## Pb$_2$SeS (P$\bar{3}$m1), 3:3 superlattice
SevenNet-0 (machine-learned potential) results
shear modulus (Hill average): 20.77 GPa
Young's modulus (Hill average): 54.06 GPa
Poisson's ratio (Hill average): 0.301
longitudinal speed of sound in a polycrystal: 3.093 km/s
transverse speed of sound in a polycrystal: 1.650 km/s
elastic Debye temperature: 179.5 K

## K$_2$Tl$_2$SeS (Pmc2$_1$), 1:1 superlattice
PET-OMat-S (machine-learned potential) results
shear modulus (Hill average): 6.98 GPa
Young's modulus (Hill average): 17.81 GPa
highest zone-centre vibration of the computed cell: 182.9 cm⁻¹
Poisson's ratio (Hill average): 0.277
longitudinal speed of sound in a polycrystal: 2.147 km/s
transverse speed of sound in a polycrystal: 1.193 km/s

## AgTi$_2$Zr$_2$ (Cmmm), 1:1 superlattice
MACE-MPA-0 (machine-learned potential) results
shear modulus (Hill average): 32.07 GPa
Young's modulus (Hill average): 86.87 GPa
Poisson's ratio (Hill average): 0.354
longitudinal speed of sound in a polycrystal: 4.674 km/s
transverse speed of sound in a polycrystal: 2.220 km/s
elastic Debye temperature: 275.3 K

## Zn₄TeSSe₂ (P222₁), periodic 2/2 multilayer
Stillinger-Weber (force field) results
shear modulus (Hill average): 33.11 GPa
Young's modulus (Hill average): 86.97 GPa
Poisson's ratio (Hill average): 0.314
longitudinal speed of sound in a polycrystal: 4.884 km/s
transverse speed of sound in a polycrystal: 2.546 km/s
elastic Debye temperature: 295.9 K

## CsRbMg2Sb2 (P4mm)
PET-OMAD-S (machine-learned potential) results
shear modulus (Hill average): 11.70 GPa
Young's modulus (Hill average): 29.27 GPa
elastic constant C11: 43.17 GPa
elastic constant C12: 8.46 GPa
elastic constant C13: 12.27 GPa
elastic constant C33: 26.74 GPa

## Sn$_2$K$_4$Ge$_2$As$_2$SbP (Cm), 1:1 superlattice
SevenNet-l3i5 (machine-learned potential) results
shear modulus (Hill average): 10.04 GPa
Young's modulus (Hill average): 25.88 GPa
highest zone-centre vibration of the computed cell: 248.6 cm⁻¹
Poisson's ratio (Hill average): 0.289
longitudinal speed of sound in a polycrystal: 3.020 km/s
transverse speed of sound in a polycrystal: 1.646 km/s

## NbMo2Al (P4/mmm)
PET-MAD-S 1.6 (machine-learned potential) results
shear modulus (Hill average): 73.62 GPa
Young's modulus (Hill average): 193.6 GPa
elastic constant C11: 297.2 GPa
elastic constant C12: 90.22 GPa
elastic constant C13: 135.1 GPa
elastic constant C33: 253.0 GPa

## IrCoTa (Pmma), 2:2 superlattice
PET-OMat-S (machine-learned potential) results
shear modulus (Hill average): 116.8 GPa
Young's modulus (Hill average): 304.4 GPa
Poisson's ratio (Hill average): 0.303
longitudinal speed of sound in a polycrystal: 4.959 km/s
transverse speed of sound in a polycrystal: 2.635 km/s
elastic Debye temperature: 361.8 K